Simulation summary

1. CoNi$_2$Sn$_4$ (space group R$\bar{3}$m): r2SCAN mean Bader charge (Co) -0.18 e, mean Bader charge (Ni) -0.52 e, mean Bader charge (Sn) 0.30 e
2. LaMg3Ag2 (space group P6/mmm): r2SCAN mean Bader charge (La) 1.35 e, mean Bader charge (Mg) 1.22 e, mean Bader charge (Ag) -2.50 e
3. TlSc3N2 (space group P63/mmc): r2SCAN mean Bader charge (Tl) -1.13 e, mean Bader charge (Sc) 1.69 e, mean Bader charge (N) -1.97 e
4. BaAu$_2$F$_{12}$ (space group P$\bar{4}$m2): r²SCAN+rVV10 mean Bader charge (Ba) 1.78 e, mean Bader charge (Au) 2.18 e, mean Bader charge (F) -0.51 e
5. Ba$_4$PdSn (space group C2/c): r2SCAN mean Bader charge (Ba) 0.95 e, mean Bader charge (Pd) -1.62 e, mean Bader charge (Sn) -2.18 e
6. Ta2VB6 (space group P6/mmm): r2SCAN mean Bader charge (Ta) 1.56 e, mean Bader charge (V) 1.26 e, mean Bader charge (B) -0.73 e
7. ScZrAg4 (space group P4/mmm): r2SCAN mean Bader charge (Sc) 1.58 e, mean Bader charge (Zr) 1.50 e, mean Bader charge (Ag) -0.77 e
8. La$_2$Pd$_3$AuGe$_4$ (space group P$\bar{4}$m2): r2SCAN mean Bader charge (La) 1.61 e, mean Bader charge (Pd) -0.75 e, mean Bader charge (Au) -0.80 e, mean Bader charge (Ge) -0.05 e
9. SrMgAu (space group Pnma): r2SCAN mean Bader charge (Sr) 1.32 e, mean Bader charge (Mg) 1.25 e, mean Bader charge (Au) -2.57 e
10. VFe$_4$ (space group I4/m): r2SCAN mean Bader charge (V) 0.83 e, mean Bader charge (Fe) -0.21 e
11. Sc$_3$Ru$_3$Ga$_2$B (space group P$\bar{6}$2m): r2SCAN mean Bader charge (Sc) 1.54 e, mean Bader charge (Ru) -0.83 e, mean Bader charge (Ga) -0.79 e, mean Bader charge (B) -0.52 e
12. Mn3C2 (space group R-3c): r2SCAN mean Bader charge (Mn) 0.94 e, mean Bader charge (C) -1.41 e